Computed values

GW (G0W0@r²SCAN) gives In2GaBNP3 (P1) (+1% biaxial strain in the (010) plane) a calculated min. direct gap of 0.698 eV.